Simulation summary

We ran r2SCAN on HSE06 geometries on a pair made of a Mg-on-B substitution and a C-on-B substitution (MgB–CB) in h-boron nitride (at the measured lattice, charge +1, spin 1/2, about C1 symmetry, nucleus: N with 3 B at 1.44 to 1.45 Å, 2.41 Å from the atom with the most spin) (remark: in a test radical the isotropic part was over 25% off the all-electron value) and found that its a_iso(¹⁴N) is 7.46 MHz and its dipolar hyperfine coupling T of ¹⁴N (A∥ = A_iso + 2T) is 2.38 MHz.
When a Zn atom (bonded to 5 O; 2.60 Å from the defect) at interstitial H (charge +1; as a hydroxyl; nearest metals Zn at 2.4 Å, Zn at 2.5 Å, Zn at 2.6 Å, Zn at 2.8 Å and Zn at 2.8 Å) in amorphous ternary oxide containing gallium and zinc in a mole ratio of 1 to 5 is calculated with HSE06 on r2SCAN geometries (remark: such values missed their lab check; a learned potential made the glass), the ⁶⁷Zn quadrupolar coupling constant C_Q is 15.8 MHz.
When the gas-phase oxidative addition RhCl(PF3) + CH3OH → RhH(CH3O)Cl(PF3) is calculated with ωB97M-V//ωB97X-D3(BJ) (remark: this method missed its lab check on transition metals' reaction enthalpies), the ΔH_rxn at 298 K is -26.3 kJ/mol, the Gibbs free energy of reaction at 100 °C and 1 bar is 37.2 kJ/mol, the Gibbs free energy of reaction at 200 °C and 1 bar is 54.6 kJ/mol, the Gibbs free energy of reaction at 300 °C and 1 bar is 71.7 kJ/mol and the Gibbs free energy of reaction at 400 °C and 1 bar is 88.8 kJ/mol.
When a N-on-Te substitution (NTe) in α-germanium telluride in R3m, No. 160 is calculated with HSE06, the nearest-neighbour N–Ge distance, charge state -3 is 1.89 angstrom and the N off-site displacement, q = -3 is 1.23 angstrom.
We ran r2SCAN+rVV10 on the reaction Si2H6(g) → SiH3* + SiH3* (dissociative adsorption; SiH3 goes to the Ga atom and SiH3 to the As atom) at the two atoms of one dimer (bare Ga and bare As) on clean GaAs(001)-c(4×4)α (the dimer is the middle one of its block, 1.28 nm² cell) and found that its Si-Ga bond length of the newly formed bond in the product is 2.38 angstrom and its Si-As bond length of the newly formed bond in the product is 2.36 angstrom.
We ran transition-state theory on rev-vdW-DF2//r2SCAN+rVV10 on the ligand transfer F* + SiCl4 → Cl* + SiFCl3, which hands Cl to a top In atom (originally bonded to 3 O and 3 F) on bixbyite-structure In2O3(111) fluorinated to 3.4 F per nm² (1.78 nm^2 surface supercell) (remark: r2SCAN+rVV10 missed its lab check on barriers; the reagent may bind far more strongly at the surface's O) and found that its log10 of the first-order rate constant in s⁻¹ for reaction of the adsorbed reactant at 150 °C is 1.5, its log10 of the first-order rate constant in s⁻¹ for reaction of the adsorbed reactant at 250 °C is 3.4 and its log10 of the first-order rate constant in s⁻¹ for reaction of the adsorbed reactant at 350 °C is 4.7.
When a C atom (bonded to 4 Si at 1.85 to 1.94 Å; 2.9 Å from the defect's centre; 0.7 Å into the 4H-SiC from the interface) at an O vacancy (charge 0; 2.2 Å into the amorphous SiO2 from the interface) in a stack of SiO2 layer on the 4H-SiC(11-20) surface is calculated with HSE06 ΔSCF (remark: atoms' shifts narrowly missed their lab check; one small model of the interface), the C 1s XPS chemical shift from the mean binding energy in the defect-free 4H-SiC interior is 0.14 eV.
We ran rev-vdW-DF2 on the reaction AlH(CH3)2* → Al(CH3)2* + H* on Al-terminated γ-TiAl(110) precovered with 7.3 Br per nm² (1.37 nm² cell) (remark: this method missed its lab check on clean surfaces' barriers; the surface itself rearranges; the layer has a lower arrangement that the search missed; the barrier may be too high, as the path starts above the reactants' lowest state; the saddle has no imaginary mode on a rigid slab; may include a further rebuilding of the surface) and found that its activation energy from the adsorbed reactant is 0.95 eV.
When the reaction P-O + H2S → P-SH + H-O of one molecule with one P-O bond in Si32P4O74 supercell representing PSG with Si/P = 8 (at a single 1.59 Å bond chosen to give a low transition state and a low product, with the attacked P bonded to 4 O and the departing O bonded to 1 P and 1 Si at 136° to the bond) is calculated with PBE0-D3(BJ) on r2SCAN+rVV10 geometries (remark: the glass is a bond-switching model; the highest of 2 saddles; a higher saddle may lie on the way), the theoretical supercell bandgap at the Γ point in the transition state is 6.55 eV.
When Cl in the asymmetric 52.2° Σ75 GB with boundary planes (3 -4 0) and (2 -11 10) in CsCl-structure NiAl (lowest-energy configuration from the search, coverage 3.25 nm⁻²) is calculated with PBEsol (remark: not checked against measurements; the solute changed the boundary's structure; counted from an added atom in the bulk, though it's lower there on a host's site; a lower structure may exist), the segregation energy from an interstitial site in bulk NiAl (negative if bound) (mean per solute atom) is -5.17 eV.
When the gas-phase dissociative ionization e⁻ + Hf(OMe)3(OSiMe3) → Hf(OMe)3⁺ + OSiMe3 + 2 e⁻ is calculated with ωB97M-V//ωB97X-D3(BJ) (remark: not checked against measurements), the thermochemical reaction threshold ΔE(0 K) is 11.93 eV.
When a Pd-on-Al substitution (PdAl) in aluminum nitride (spin-polarized, total moment 2 μB at charge state +1 and 3 μB at charge state 0) is calculated with HISS (remark: such values missed their lab check), the vertical PL energy, conduction band electron captured by the defect at q = +1 is 4.51 eV, the vertical excitation energy from the defect level to the CBM, initial charge state 0 is 5.93 eV, the vertical photoluminescence energy for hole capture at charge 0 is 0.68 eV and the vertical hole photoionization energy of the defect in charge state +1 is 2.11 eV.
When the band of the symmetric C-H stretch of CH2 bonded to C and three Ru (one mode per cell) at the reacting site before the step Et* → CH2=CH2* + H* (earlier: Et is adsorbed alone) on clean Ru(0001) (supercell cross-section 1.0 nm²) is calculated with rev-vdW-DF2 (remark: not checked against measurements), the IIR per cell (E ⊥ surface) is 4.7 km/mol.
When a vacancy of O next to a vacancy of O in alpha-quartz GeO2 in P3121 (charge 0, atom: Ge with 3 O at 1.77 Å and 1 Ge at 2.49 Å, 1.5 Å from the defect) is calculated with HSE06 ΔSCF on r2SCAN geometries (remark: such values missed their lab check), the binding-energy shift of the Ge 2p photoemission peak from its position in the defect-free material is -0.29 eV.
When the band of the up-and-down vibration of H bonded to three Mo (mixed with the in-plane vibration of H bonded to three Mo; one mode per cell) at the reacting site after the step H2O → OH* + H* (H2O dissociates at a bond to H) on Mo(110), with half a layer of O in threefold hollows (2×1) (1.1 nm² cell) is calculated with PBEsol (remark: not checked against measurements; the product may have lower forms), the IIR per cell (E ⊥ surface) is 1.2 km/mol.
We ran B3LYP-D4/C-PCM with 12 explicit outer waters on aqueous-phase [Mg(C6H4O2)(OH)(H2O)2]− (trigonal bipyramidal, singlet, ligand bound by 2 phenolic O; ligand, in any protonation state: catecholate) and found that its average magnesium–phenolic O bond length is 2.036 angstrom, its average Mg–OH bond length is 1.981 angstrom, its mean Mg–O(water) bond distance is 2.082 angstrom, its number of H-bonds donated by the solute to the outer waters is 5 and its count of accepted hydrogen bonds from outer-sphere water is 7.
When a Zn atom (neighbours O at 1.97, 2.01, 2.06, 2.10 and 2.16 Å; nearest metal Ga at 3.01 Å) in amorphous phase of In-Ga-Zn-O with 3:2:1 cation stoichiometry (quenched sample no. 6, free of defects) is calculated with r2SCAN ΔSCF (remark: not checked against measurements; a learned potential made the glass), the zinc 2p core-level binding energy minus its mean value in the film without defects is -0.11 eV.
We ran HISS on interstitial N in alpha-Al2O3 in R-3c (net spin 2 μB at charge +1 and 1 μB at charge 0) (remark: the same atoms are lower as another defect; other motions may carry the capture; one vibration describes it poorly; such barriers missed their lab check, and real ones can be far lower) and found that its Eb (Marcus), electron capture, q = +1 is 2.42 eV.
We ran HISS on fluorine interstitial (F_i) in amorphous In-Ga oxide with In:Ga = 3:1 (site where it relaxes to a fluoride ion in the -1 charge state, F coordinated to Ga (1.98 Å) and In (2.24 Å), Fermi level at the CBM, relative to ½F2) (remark: a learned potential made the glass; not checked against measurements; one site in one model; includes a lasting rearrangement of the glass) and found that its formation energy at charge -1 is -3.22 eV.
When the reaction WF6 → WF5* + F* (dissociative adsorption) on bare siloxane-terminated α-quartz SiO2(0001) (slab area 1.44 nm² per cell) is calculated with HSE06-D3(BJ)//r2SCAN+rVV10 (remark: another bond may react more easily; may be largely strain; one edge is a state of the slab's back), the theoretical thin-slab band gap including surface states with the products adsorbed is 5.12 eV.
When a single Si adatom on 4H-SiC(0001), with one H on each top Si atom is calculated with PBEsol (remark: not checked against measurements; the adatom is metastable, as it's lower once it enters or rearranges the surface; it has partly or wholly broken a bond of the surface), the adatom adsorption energy E_ads (gas-phase atom as zero, negative if bound) is -2.103 eV.
When a pair made of a Mn-on-Ga substitution and a Ca-on-Ga substitution (MnGa–CaGa) in gallium nitride (spin-polarized, total moment 4 μB at charge state -1 and 5 μB at charge state -2) is calculated with HSE06 + one-dimensional multiphonon theory (remark: the pair isn't bound at some charges; from an extrapolated curve; other routes probably dominate; such values missed their lab check badly, and real capture can be far faster), the direct nonradiative multiphonon hole capture cross section at T = 300 K, initial charge state -2 is 2.9e-24 cm², the direct nonradiative multiphonon hole capture cross section at T = 450 K, initial charge state -2 is 2e-23 cm², the nonradiative hole capture coefficient at 300 K, direct multiphonon emission, for a centre initially in charge state -2 is 2.9e-17 cm³/s and the thermal activation energy of σp near 300 K, hole capture by the defect in charge state -2 is 0.09 eV.
When a S-on-Se substitution (SSe) in ordered Mg0.25Zn0.75Se in P-43m, No. 215 (ordered phase of the alloy, optimal growth conditions for incorporation, chemical potentials of -0.44 eV (S) and -0.04 eV (Se) relative to their elemental references) is calculated with r2SCAN with HSE06 band edges (remark: not checked against measurements), the ΔEf(q = +2) with the Fermi energy at the VBM is 1.15 eV, the ΔEf(q = 0) with the Fermi energy at the VBM is 0.17 eV and the formation energy ΔEf with the Fermi level at the center of the bandgap is 0.17 eV.
When In on Si's site next to S on Si's site in diamond cubic Si in Fd-3m (charge 0, spin 1/2, about C3v symmetry, nucleus: S with 3 Si at 2.38 to 2.39 Å and 1 In at 2.69 Å, part of the defect, 2.38 Å from the atom with the most spin) is calculated with r2SCAN on HSE06 geometries (remark: probably depends on the cell's size), the ³³S nuclear quadrupole coupling constant is 16.0 MHz and the N↑ − N↓ in the atom's Voronoi cell is 0.039 electrons.